Simulation summary

[HISS] interstitial O near the interface of amorphous HfO2 on amorphous InGaZnO4, 4.5 Å into the amorphous InGaZnO4 from interface 2, bonded to 2 O at charge +2, bonded to 1 In + 2 Zn at charge -2 (remark: one site in one model; not converged with the cell's size; the same calculation in HSE06 missed its lab check): thermodynamic transition level ε(+1/0) relative to the valence band maximum of amorphous InGaZnO4 = 1.82 eV
[r2SCAN] V_O + S near the interface of a-SiO2 on a-InGaZnO4, at a depth of 0.8 Å in amorphous InGaZnO4 from interface 1 (remark: one site in one model; a metastable level in HSE06; the glass itself may hold the carrier; the passivant doesn't stay bonded at the defect; includes a wider rearrangement of the stack; an unsure charge correction; its depth differs with its charge; the same calculation in HSE06 missed its lab check): thermodynamic transition level ε(+5/+4) relative to the valence band maximum of amorphous InGaZnO4 = 0.83 eV
[HSE06] N on O's site near the interface of amorphous Al2O3 on amorphous InGaZnO4, 0.4 Å into the amorphous Al2O3 from interface 2, at a site bonded to 2 Al + 2 In (remark: one site in one model; a metastable level; includes a wider rearrangement of the stack; not converged with the cell's size; an unsure charge correction; this method missed its lab check): thermodynamic transition level ε(+4/+3) relative to the valence band maximum of amorphous InGaZnO4 = 2.22 eV, trap depth below the conduction band of amorphous InGaZnO4, +4/+3 transition = 0.40 eV, thermodynamic transition level ε(+4/+3) relative to the valence band maximum of amorphous Al2O3 = 2.07 eV, trap depth below the conduction band of amorphous Al2O3, +4/+3 transition = 3.36 eV